First-principles data

Li4ZrS3O (No. 36) (uniaxially strained by +1.6% along [100], zero transverse strain) was studied in DFT (PBE), where its mean nearest-neighbour distance equals 2.175 Å, its shortest bond length from O to its first coordination sphere equals 1.966 Å and its distance from O to its farthest first-shell neighbor equals 2.147 Å.
Within rev-vdW-DF2, CrSe2 (P-3m1) (+1.5% biaxial strain in the (0001) plane, other dimensions held) is found to have a mean nearest-neighbour distance of 2.492 Å, a shortest bond length from Se to its first coordination sphere of 2.492 Å and a distance from Se to its farthest first-shell neighbor of 2.492 Å.
Ni3P (No. 194) (in the unit cell of Ni3As) was studied in DFT (PBEsol), where its mean nearest-neighbour distance equals 2.466 Å and its average of the 12 shortest interatomic distances from the P site equals 2.496 Å.
Within DFT (PBE), rutile MgF2 (P42/mnm) (+3% biaxial strain in the (001) plane, other dimensions held) is found to have a mean nearest-neighbour distance of 2.036 Å, a shortest bond length from F to its first coordination sphere of 2.036 Å and a distance from F to its farthest first-shell neighbor of 2.082 Å.
ZrTiSi4 (No. 59) (+3% biaxial strain parallel to (010), zero out-of-plane strain) was studied in r2SCAN meta-GGA, where its mean nearest-neighbour distance equals 2.565 Å, its shortest bond length from Si to its first coordination sphere equals 2.396 Å and its distance from Si to its farthest first-shell neighbor equals 2.887 Å.
Within DFT (PBE), Cs2Sn4Cl5Br5 (No. 8) (uniaxially strained by +2.4% along [100], zero transverse strain) is found to have a mean nearest-neighbour distance of 2.817 Å, a shortest bond length from Cs to its first coordination sphere of 3.711 Å and a distance from Cs to its farthest first-shell neighbor of 3.956 Å.
InAlAsBi (No. 156) (in the unit cell of InAlAsSb) was studied in DFT (PBE), where its mean nearest-neighbour distance equals 2.574 Å and its average of the 4 shortest interatomic distances from the Bi site equals 2.754 Å.
In6PNAs2Sb2 (No. 8) (+1.2% [100]/[010] shear strain) was studied in r2SCAN meta-GGA, where its mean nearest-neighbour distance equals 2.502 Å, its shortest bond length from N to its first coordination sphere equals 2.197 Å and its distance from N to its farthest first-shell neighbor equals 2.386 Å.